crystal  symmetry  case  expt.  theory  result
PbSnSSe  #160  Sb_Pb center, site fraction 1/7  -  DFT (PBEsol)  lattice parameter along the a axis 4.176 Å; c-axis lattice parameter 20.52 Å; mean dopant–neighbour distance over the 6 closest atoms 2.858 Å; atomic volume change ΔΩ/Ω0 -0.623 %
Nb₃W₃C₅  #8  Sc_Nb center (site 1 of 2), 11.1% Sc doping  -  DFT (PBEsol)  lattice parameter along the a axis 5.363 Å; lattice constant b 9.351 Å; c-axis lattice parameter 5.334 Å; mean dopant–neighbour distance over the 5 closest atoms 2.198 Å; atomic volume change ΔΩ/Ω0 0.114 %
La₂CuSi₃  #187  Sr_La center, site fraction 1/8  -  DFT (PBEsol)  lattice parameter along the a axis 4.099 Å; c-axis lattice parameter 8.601 Å; mean dopant–neighbour distance over the 12 closest atoms 3.218 Å; atomic volume change ΔΩ/Ω0 0.718 %
InGaAsSb  R3m  -  -  DFT (PBE)  lattice parameter along the a axis 4.379 Å; c-axis lattice parameter 21.45 Å
ordered PbGe₂.₅Si₂.₅  #156  Ga_Pb center (site 2 of 2), site fraction 1/6  -  DFT (PBEsol)  lattice parameter along the a axis 4.040 Å; c-axis lattice parameter 20.03 Å; mean dopant–neighbour distance over the 3 closest atoms 2.346 Å; atomic volume change ΔΩ/Ω0 -2.137 %
Zn2SSe  P63mc  -  -  DFT (PBE)  lattice parameter along the a axis 3.944 Å; c-axis lattice parameter 12.93 Å; density ρ 4.610 g/cm³; mean nearest-neighbour (NN) spacing 2.386 Å; separation of the closest pair of atoms 2.352 Å
CuPt-ordered In₀.₅Ga₀.₅Sb  -  As_Sb center (next to 3 Ga and 1 In), site fraction 1/14  -  DFT (LDA)  lattice parameter along the a axis 4.403 Å; c-axis lattice parameter 21.66 Å; mean dopant–neighbour distance over the 4 closest atoms 2.554 Å; atomic volume change ΔΩ/Ω0 -1.459 %
HfZr2TiO8  P-42m  N substituting for O (3-fold site), 6.25% N  -  DFT (PBE)  lattice parameter along the a axis 5.121 Å; c-axis lattice parameter 5.105 Å; mean dopant–neighbour distance over the 3 closest atoms 2.141 Å; atomic volume change ΔΩ/Ω0 1.101 %
CuAu-type In₀.₅Ga₀.₅As  -  Sn_In center, 25% Sn doping  -  DFT (PBEsol)  lattice parameter along the a axis 4.172 Å; c-axis lattice parameter 5.943 Å; mean dopant–neighbour distance over the 4 closest atoms 2.664 Å; atomic volume change ΔΩ/Ω0 1.851 %
ordered In₀.₆₂₅Sc₀.₃₇₅N  #35  Zn_In center (site 3 of 4), 10% Zn doping  -  DFT (PBEsol)  lattice parameter along the a axis 6.919 Å; lattice constant b 6.943 Å; c-axis lattice parameter 9.844 Å; mean dopant–neighbour distance over the 4 closest atoms 2.052 Å; atomic volume change ΔΩ/Ω0 -1.496 %
Ga₂Se₂S  #1  As_Se center (site 1 of 4), 25% As doping  -  DFT (PBE)  lattice parameter along the a axis 6.699 Å; lattice constant b 6.571 Å; c-axis lattice parameter 6.649 Å; mean dopant–neighbour distance over the 3 closest atoms 2.488 Å; atomic volume change ΔΩ/Ω0 -2.424 %
TiMoSeTe₃  #156  P_Te center (site 1 of 3), site fraction 1/12  -  rev-vdW-DF2  lattice parameter along the a axis 3.504 Å; c-axis lattice parameter 13.74 Å; mean dopant–neighbour distance over the 3 closest atoms 2.400 Å; atomic volume change ΔΩ/Ω0 -1.576 %
LiGe  I41/amd  -  a = 4.053, c = 23.282 Å (high-pressure phase, powder)  DFT (PBEsol)  lattice parameter along the a axis 4.016 Å; c-axis lattice parameter 22.87 Å
ordered ZnTe₀.₂₅Se₀.₇₅  #215  -  -  DFT (PBE)  lattice parameter along the a axis 5.853 Å
RuNiAl₂  #123  -  -  DFT (PBEsol)  lattice parameter along the a axis 2.973 Å; c-axis lattice parameter 5.670 Å; density ρ 7.082 g/cm³; mean nearest-neighbour (NN) spacing 2.535 Å; separation of the closest pair of atoms 2.534 Å
ordered Mg₀.₅Zn₀.₅O  #156  N_O center (next to 1 Mg and 3 Zn), doped with 16.7% nitrogen and biaxially strained by +2.4% in the (0001) plane  -  DFT (PBE)  lattice parameter along the a axis 3.379 Å; c-axis lattice parameter 5.035 Å; mean dopant–neighbour distance over the 4 closest atoms 2.016 Å; atomic volume change ΔΩ/Ω0 -0.563 %